First-principles data

Formula; Space group; Theory; Result
MnTiF6·6H2O; R-3; r²SCAN + SOC; "magnetic anisotropy constant 0.0002 MJ/m³; magnetic anisotropy energy 0.0003 meV per magnetic atom"
tetragonal RuNiV2; P4/mmm; r²SCAN + SOC; "magnetic anisotropy constant -0.043 MJ/m³; magnetic anisotropy energy -0.0068 meV per magnetic atom"
tetragonal Ni9MnCr2; P4/mmm; r²SCAN + SOC; "magnetic anisotropy constant 0.29 MJ/m³; magnetic anisotropy energy 0.030 meV per magnetic atom; magnetic anisotropy field 0.65 T; magnetic hardness parameter 0.54; bound on the energy product 249 kJ/m³"
trigonal ZnFeV; P3m1; r²SCAN + SOC; "magnetic anisotropy constant -0.33 MJ/m³; magnetic anisotropy energy -0.039 meV per magnetic atom"